Computed values

With r2SCAN meta-GGA, we obtain for Ag impurity at the (11-24) symmetric tilt boundary with [1-100] tilt axis in hexagonal close-packed Ru (one solute per 0.65 nm² of boundary area) (remark: this method missed its lab check) an impurity segregation energy from substitutional solution in bulk ruthenium, energetically most favourable site (negative if bound) of -1.25 eV.

With ωB97M-V//ωB97X-D3(BJ) (ωB97X-V for some structures), we obtain for vapor-phase SiCl₂ insertion into a bond of RuCl₂(CO)₃ producing Ru(SiCl₃)Cl(CO)₃ a κ_Eckart (highest TS, 100 °C) of 1, a κ_Eckart (highest TS, 200 °C) of 1, a κ_Eckart (highest TS, 300 °C) of 1 and a κ_Eckart (highest TS, 400 °C) of 1.

With r2SCAN+rVV10, we obtain for a short-circuited IrO₂(101)/P4mm-PbZr₀.₅Ti₀.₅O₃(001)/IrO₂(101) heterostructure with O-terminated IrO₂ at both interfaces (11 cation planes thick, ending in PbO, ordered alloy, rutile IrO2 strained to fit the film, single domain) (remark: not checked against measurements) an average out-of-plane polar off-centering of cations relative to anions in the bulk of 0.42 Å.

With PBE0-D3(BJ)//ωB97X-D3(BJ), we obtain for vapor-phase SiCl₂ insertion into a bond of NiCl₂ producing Ni(SiCl₃)Cl (remark: the same calculation in ωB97M-V missed its lab check on activation energies; spin-contaminated) an enthalpy barrier at 298 K with respect to the free reactants on the singlet potential energy surface of -29.4 kJ/mol.

With optB88-vdW//rev-vdW-DF2, we obtain for the reaction Ti(CH3)2Cp2* → Ti(CH3)2(Cp)* + (Cp)* on Si-terminated C54-TiSi2(111) precovered with 5.5 I per nm² (cell cross-section 1.82 nm^2) (remark: the same calculation in rev-vdW-DF2 missed its lab check on clean surfaces' barriers; DFT didn't follow the whole path; it binds differently on the clean surface) a transition-state energy relative to that on the clean surface, both referenced to the gas phase of 0.32 eV.

With r2SCAN meta-GGA, we obtain for the 13 O atoms (those within 4 Å of the defect) at an O vacancy holding one H (charge -1; as H on metal; the missing O was bonded to 2 In and 1 Ga; nearest metals In at 1.6 Å, Ga at 1.8 Å, In at 2.2 Å, In at 3.5 Å and In at 3.5 Å) in amorphous In-Ga oxide (In:Ga = 2:1) (remark: not checked against measurements; a learned potential made the glass; it may ionize in a larger cell; metals trap two of the electrons, and in HSE06 such forms are almost never as stable as charge +1; without the cell's charged background, about 0.2 eV higher per unit of positive charge) an average initial-state O 1s BE shift vs. the same atoms in the defect-free cell of 0.01 eV.

Calculations on the gas-phase protolysis TaH3Cp2 + HCOOH → TaH3(HCOO)Cp + CpH with ωB97X-D3(BJ) yield a Ta–O internuclear separation for the new bond in the first-listed product of 2.17 Å, a Mayer's bond order for the new tantalum-oxygen bond in the first-listed product of 0.95, a q_Hirshfeld(Ta) in product 1 of 0.42 e, a new H–C bond length in the second product of 1.11 Å and a H–C Mayer bond order in the second product (new bond) of 0.92.

With ωB97M-V with measured sublimation enthalpies, we obtain for the reaction Mo(CH2CHCH2)Cp(CO)2(g) + 14/3 O3(g) → Mo(s) + 6 CO2(g) + 4 CO(g) + 5 H2(g) (remark: this method missed its lab check) a change in enthalpy on reaction, ΔH, at 298 K of -36.05 eV.

With HSE06 on r2SCAN geometries, we obtain for the recoil ejection of F from the surface of fluorinated anatase TiO2(001), with 4.7 terminal F per nm² (T = 0 K, cell area A = 1.28 nm², outward recoil ⊥ surface, outermost F bound to 1 surface Ti) (remark: not checked against measurements) an E_removal (neutral F to infinite separation, unrelaxed) of 5.35 eV.

Calculations on the N–Si complex (N(O)–Si(La)) in hexagonal lanthanum(III) oxide (P-3m1) (charge +2, on the O site with 4 La at 2.37 to 2.45 Å, atom: Si with 3 O at 1.65 to 1.67 Å and 1 N at 1.77 Å, part of the defect) with r2SCAN meta-GGA yield a net Bader charge on Si in the ground state of 3.11 e.

With r2SCAN ΔSCF, we obtain for the metal atom (of those within 4 Å) whose 1s level changes most at an O vacancy (charge +2) in amorphous Ga-Zn-O with Ga:Zn = 1:1 (remark: not checked against measurements; a learned potential made the glass; most sites include a lasting rearrangement of the glass) a dispersion (1 s.d.) of zinc 2p core-level shifts among the 27 such sites occupied by zinc of 0.45 eV.

Calculations on the band of the umbrella of CH3 bonded to Si (2 modes per cell) at the reacting site after the step SiMe3* → SiMe2* + Me* (earlier: SiMe3(NMe2) dissociates at its bond to NMe2) on bare Ir(111) (1.0 nm² cell) with r2SCAN+rVV10 (remark: such values missed their lab check in r2SCAN+rVV10; the product may have lower forms) yield a harmonic wavenumber of the lowest mode in the band of 1234 cm-1 and a highest harmonic frequency in the band of 1246 cm-1.

Calculations on (001)-oriented polar orthorhombic Hf₀.₅Zr₀.₅O₂ (space group Pca2_1) between short-circuited (110)-oriented tungsten electrodes (8 cation planes thick, ordered alloy, bcc W strained to fit the film, abrupt single-domain model, polarization counted from cubic fluorite, with Sr in place of all the outermost cations and 1 O removed for each outermost cation at its top interface, polarized away from the top interface) with PBEsol with a finer k-mesh on r2SCAN+rVV10 geometries (remark: the same calculation in HSE06 missed its lab check) yield an electron barrier Φe at the interface with negative bound polarization charge of 0.85 eV, an n-type SBH (polarization into the interface) of 1.80 eV, a hole barrier height for polarization directed away from the interface of 3.20 eV and a Schottky barrier for holes ΦBp (P toward the contact) of 2.25 eV.

Calculations on an O atom (bonded to 1 In and 2 Zn at 1.93 to 1.98 Å) in amorphous In-Zn-O with In:Zn = 1:5 (pristine, quenched model 5) with HSE06 on r2SCAN geometries (remark: such values missed their lab check; a learned potential made the glass) yield a ¹⁷O quadrupole coupling C_Q (eQV_zz/h) of -4.06 MHz.

With HSE06 hybrid DFT, we obtain for interstitial H (charge 0; as H on metal; nearest metals Zn at 1.9 Å, Ga at 2.7 Å, Ga at 3.0 Å, Ga at 3.2 Å and Zn at 3.4 Å) in a-In–Ga–Zn–O with cation ratio In:Ga:Zn = 1:2:1 (remark: not checked against measurements; a learned potential made the glass; the structure isn't a minimum in HSE06) an E(q) − ½[E(q−1) + E(q+1)], positive when this form is never stable, hydride only at -1 of 2.08 eV.

With PBEsol ΔSCF on r2SCAN+rVV10 geometries, we obtain for an O atom (in OH; bonded to H, and to 3 Cu of the surface) of reacted HNO3 (split into NO2 (on Cu) and OH (on Cu)) on bare Cu(111) (coverage 1.14 per nm²) (remark: not checked against measurements; other products may be lower) an O 1s BE shift (adsorbate-free surface WF added, ref. O bound to H and N in HNO₃ gas) of -5.03 eV.